## otherwise H-terminated 4H-SiC(000-1) with bilayer steps, reaction Si2H6(g) → SiH3* + SiH3* (dissociative adsorption; SiH3 goes to the C atom and SiH3 to the Si atom) at an atom of a step's edge and a top atom bonded to it (bare Si and bare C), lateral cell area of 2.62 nm²
HSE06-D3(BJ)//r2SCAN+rVV10 results
remark: not checked against measurements; other bonds change too; the product isn't quite the equation's
E(product) − E(separated reactants): -1.86 eV

## reaction cyclo[C(CH3)CHC(CH3)OSiO]* → SiOC(CH3)(CHC(CH3)(O))* on Rh(111)
rev-vdW-DF2 results
remark: not checked against measurements
surface reaction energy ΔE, each adsorbate in its own cell: 0.14 eV

## the reaction CH2NC* → CH2* + CN* on Si-terminated IrSi(011) (axes b < a < c)
RPBE//rev-vdW-DF2 results
remark: not checked against measurements
surface reaction energy ΔE, each adsorbate in its own cell: 0.30 eV

## the reaction SiCl2N(CH3)2* → SiClN(CH3)2* + Cl* on Si-terminated CoSi2(111)
r2SCAN+rVV10//rev-vdW-DF2 results
remark: not checked against measurements
surface reaction energy ΔE, each adsorbate in its own cell: 0.23 eV

## the reaction Ir(EtCp)* → Ir(cyclo[C(CHCH3)CHCHCHCH])* + H* on Ir(211)
r2SCAN+rVV10//rev-vdW-DF2 results
remark: this method puts whole depositions too far uphill
surface reaction energy ΔE, each adsorbate in its own cell: -1.03 eV

## bond cleavage in MoCl2* yielding MoCl* and Cl* on the Mo/N-terminated (001) facet of β-phase Mo2N
r2SCAN+rVV10//rev-vdW-DF2 results
remark: this method puts whole depositions too far uphill
surface reaction energy ΔE, each adsorbate in its own cell: 0.36 eV

## amorphous Si3N4 with 4.3 NH2 and 4.3 NH per nm², reaction Mo(MeCp)(CO)2(NO) → Mo(MeCp)(CO)(NO)* + CO (Mo(MeCp)(CO)2(NO) = dicarbonyl(methylcyclopentadienyl)(nitrosyl)molybdenum), 1.16 nm² cell
HSE06-D3(BJ)//r2SCAN+rVV10 results
remark: not checked against measurements; its edge-sharing tetrahedra may be unusually reactive; one patch of a glass that a learned potential made; the slab has a lower form
final-state energy with products adsorbed, relative to reactants at infinite separation: -0.21 eV
ΔE_rxn (separated reactants → separated products): -0.01 eV
byproduct desorption energy, E_des: 0.20 eV

## decomposition of adsorbed P(CH3)3 to adsorbed P(CH3)2 and adsorbed CH3 on Al-terminated θ-CuAl2(001)
RPBE//rev-vdW-DF2 results
remark: not checked against measurements
surface reaction energy ΔE, each adsorbate in its own cell: -0.29 eV

## scission of chemisorbed SiCl3CH3 into adsorbed CH3 and adsorbed SiCl3 on CsCl-type RuSi(110) with Ru/Si termination
optB88-vdW//rev-vdW-DF2 results
remark: not checked against measurements
surface reaction energy ΔE, each adsorbate in its own cell: -0.35 eV

## SiHCl2* → SiCl2* + H* on Ni(111)
rev-vdW-DF2 results
remark: not checked against measurements
surface reaction energy ΔE, each adsorbate in its own cell: -0.65 eV

## amorphous SiO2 surface with a Si-CH3 density of 4.1 nm⁻², reaction RuO4 → RuO4 (which only trades O with the surface, and is left with no bond to it), slab cell with a surface area of 1.45 nm²
optB88-vdW//r2SCAN+rVV10 results
remark: not checked against measurements; a product has no bond to the surface, and might desorb; may include the release of crowding strain; one patch of a glass that a learned potential made; other bonds change too; the slab may have a lower form
final-state energy with products adsorbed, relative to reactants at infinite separation: -0.36 eV

## Al(CH3)2ClF* + TiF3* → Ti(CH3)F3* + Al(CH3)ClF* on Al3Ti(110) (Al termination)
r2SCAN+rVV10//rev-vdW-DF2 results
remark: this method puts whole depositions too far uphill; may include the slab's own magnetism
surface reaction energy ΔE, each adsorbate in its own cell: -0.75 eV

## elementary step Al(CH3)2Br* → Al(CH3)Br* + CH3* on Al3Sc(111) with mixed Al/Sc termination
optB88-vdW//rev-vdW-DF2 results
remark: this method puts whole depositions too far uphill
surface reaction energy ΔE, each adsorbate in its own cell: -0.09 eV

## Si(100)-(2×1), with one H on each dimer atom, reaction Si-H* + MoOF4 → Si-(MoOF4·H)*, 1.18 nm² cell
HSE06-D3(BJ)//r2SCAN+rVV10 results
remark: not checked against measurements
final-state energy with products adsorbed, relative to reactants at infinite separation: -0.02 eV

## bare Ru(0001), reaction Ru(tmm)(CO)3 → Ru(tmm)(CO)3* (between the inhibitors; Ru(tmm)(CO)3 = tricarbonyl(trimethylenemethane)ruthenium) at a full inhibitor layer of butylamine (bound by BuNH2 → C4H10N* + ½ H2; 2.5 per nm²), 1.57 nm² cell
rev-vdW-DF2//r2SCAN+rVV10 results
remark: not checked against measurements; the inhibitors move aside, over an unknown barrier
final-state energy with products adsorbed, relative to reactants at infinite separation: -2.47 eV

## a-SiCN:H (39 at.% H, Si36N22C28H54), reaction Si-N + H2S → Si-SH + H-N of one molecule with one Si-N bond, lowest value found among bonds of this type
r2SCAN+rVV10 results
remark: this method missed its lab check on reaction energies; the glass is a bond-switching model
energy of reaction from the separated gas molecule and glass, negative when energetically favored: -1.25 eV

## reaction Ti(CH3CH(CH2)CH3)CpCl2* → Ti(CH3C(CH2)CH3)CpCl2* + H* on Al-terminated γ-TiAl(110)
RPBE//rev-vdW-DF2 results
remark: this method puts whole depositions too far uphill
surface reaction energy ΔE, each adsorbate in its own cell: -0.10 eV

## amorphous HfO2 with 6.7 OH per nm², reaction OH* + Hthd → thd* + H2O (Hthd = 2,2,6,6-tetramethyl-3,5-heptanedione (enol)), 2.39 nm² cell
rev-vdW-DF2//r2SCAN+rVV10 results
remark: not checked against measurements; one patch of a glass that a learned potential made
final-state energy with products adsorbed, relative to reactants at infinite separation: -1.15 eV

## clean Si(001)-2×1 at an in-plane strain of −1.5%, reaction S (adatom) + Si (top layer) → S (top layer) + Si (adatom) (an adatom's exchange into the top layer), lateral cell area of 2.29 nm²
HSE06-D3(BJ)//r2SCAN+rVV10 results
remark: not checked against measurements; a bare dimer is flat rather than buckled in some state
net energy change on reaction, ΔE: 1.01 eV
reaction energy into the product at the optimal site identified: 0.62 eV

## SiFI* dissociation to SiI* and F* on C54-phase TiSi2(131) with mixed Si/Ti termination (indexed with a < b < c)
optB88-vdW//rev-vdW-DF2 results
remark: not checked against measurements; the surface itself rearranges
surface reaction energy ΔE, each adsorbate in its own cell: -0.03 eV

## bond scission in CHCHCH* yielding CHCCH* + H* on hexagonal MoSi2(10-11) terminated by Si atoms
r2SCAN+rVV10//rev-vdW-DF2 results
remark: not checked against measurements
surface reaction energy ΔE, each adsorbate in its own cell: 0.12 eV

## non-crystalline AlN, reaction Al-N + H2O → Al-OH + H-N of one molecule with one Al-N bond, one typical bond, r = 1.87 Å, θ(Al–N–Al) = 110°/114° to it, nearest neighbors of attacked Al: 4 N, of leaving N: 3 Al
r2SCAN+rVV10 results
remark: this method missed its lab check on reaction energies; a learned potential made the glass; other bonds change too; the search is unsure in glasses with a metal; the molecule falls apart with no barrier; the attacked bond doesn't fully break
energy of reaction from the separated gas molecule and glass, negative when energetically favored: -0.06 eV

## WOCl_ads → WO_ads + Cl_ads on silicon-terminated tetragonal WSi2(112)
optB88-vdW//rev-vdW-DF2 results
remark: this method puts whole depositions too far uphill
surface reaction energy ΔE, each adsorbate in its own cell: 0.10 eV

## amorphous Al2O3 with 7.2 OH per nm², reaction O-[C4H12NSi]* + Hf(NMe2)4 → O-Hf(NMe2)3* + [C4H12NSi]NMe2 (Hf(NMe2)4 = tetrakis(dimethylamido)hafnium) at a full inhibitor layer of bis(dimethylamino)dimethylsilane (bound by SiMe2(NMe2)2 + H* → SiC4H12N* + C2H7N; 1.8 per nm²), less one molecule per cell,, 1.11 nm² cell
ωB97M-V//r2SCAN+rVV10 results
remark: not checked against measurements; one patch of a glass that a learned potential made; the slab has a lower form
final-state energy with products adsorbed, relative to reactants at infinite separation: -0.48 eV
ΔE_rxn (separated reactants → separated products): -0.09 eV

## the reaction Ta(NH3)F5* → Ta(NH3)F4* + F* on N-terminated ε-TaN(10-11)
RPBE//rev-vdW-DF2 results
remark: this method puts whole depositions too far uphill
surface reaction energy ΔE, each adsorbate in its own cell: -1.06 eV

## H2(ads) → 2 H(ads) on Cp-covered Mo(110) (2.3 Cp nm⁻²), lateral cell area: 1.75 nm²
r2SCAN+rVV10//rev-vdW-DF2 results
remark: not checked against measurements; an adsorbed state may be short-lived
surface reaction energy ΔE, each adsorbate in its own cell: -1.15 eV

## splitting of surface-bound AlCl into adsorbed aluminum and chlorine atoms on W(110)
rev-vdW-DF2 results
remark: this method puts whole depositions too far uphill
surface reaction energy ΔE, each adsorbate in its own cell: -0.16 eV

## CH3CHCH2* → CH3CHCH* + H* on Hf/N-terminated HfN(100)
RPBE//rev-vdW-DF2 results
remark: not checked against measurements; the program warned about an electronic state
surface reaction energy ΔE, each adsorbate in its own cell: 0.06 eV

## the reaction Al(CH3)2* → Al(CH3)* + CH3* on Al-terminated RuAl(100)
rev-vdW-DF2 results
remark: this method puts whole depositions too far uphill
surface reaction energy ΔE, each adsorbate in its own cell: 0.34 eV

## elementary step SiCl2CH3* → CH3* + SiCl2* on CoSi(100) with mixed Co/Si termination
optB88-vdW//rev-vdW-DF2 results
remark: not checked against measurements
surface reaction energy ΔE, each adsorbate in its own cell: 0.55 eV

## reaction NiCp2* → Ni(Cp)* + (Cp)* on Ni/Si-terminated NiSi(111)
RPBE//rev-vdW-DF2 results
remark: this method puts whole depositions too far uphill
surface reaction energy ΔE, each adsorbate in its own cell: -1.98 eV

## Si0.5Ge0.5(100) 2×1 with a single Cl bonded to each dimer atom, etch step (*Ge)(*Si)SiCl2 → the surface without it + SiCl2(g) (SiCl2 leaving; once the site has reacted with 1 Cl2), A = 1.22 nm² per surface cell
RPBE//r2SCAN+rVV10 results
remark: r2SCAN+rVV10 missed its lab check on desorption; includes the strain of a crowded layer; one random arrangement of the alloy
reaction energy including product desorption: 0.08 eV
reaction energy of the product desorption step: -0.21 eV